Calculated properties

Task: estimate the DFT-HSE06 result for a •N≡Ga3 dangling bond with an added F, near the interface of SiO₂ on polar-face GaN (1.1 Å into the GaN from interface 2, the N face, (000-1), of GaN against SiO2) (remark: one site in one model; the site was built around H, so may be tight; a lower structure may be missing; the passivant doesn't stay bonded at the defect; the defect moves or rebonds away from this site; not checked against measurements).
Answer: binding energy (positive if bound) relative to interstitial F 4.9 Å into the GaN (Fermi level at mid-gap of GaN) 1.45 eV and binding energy (positive if bound) relative to interstitial F 4.9 Å into the GaN (Fermi level at the CBM of GaN) 1.00 eV